First-principles data

According to PET-MAD-S 1.6 (machine-learned potential), SnSi4C5 (P3m1) (uniaxial ε_[1-100] = -3%, ε_⊥ = 0) has an E(ε) − E(0) of 13.56 meV atom⁻¹ and a σ (uniaxial, tension positive) of -12.95 GPa.

According to PET-MAD-S 1.6 (machine-learned potential), CuSrSb (P63/mmc) (+2% (0001) biaxial strain) has an E(ε) − E(0) of 7.869 meV atom⁻¹ and a mean in-plane normal stress in the tension-positive convention of 2.356 GPa.

At the DFT-LDA level, 2H delafossite copper gallium oxide (+1% (11-20) biaxial strain) shows an E(ε) − E(0) of 2.830 meV atom⁻¹ and a mean in-plane normal stress in the tension-positive convention of 4.264 GPa.

According to SevenNet-0 (machine-learned potential), SnTi2MnO6 (R3) (+1.5% (0001) biaxial strain) has an E(ε) − E(0) of 4.351 meV atom⁻¹ and a mean in-plane normal stress in the tension-positive convention of 3.821 GPa.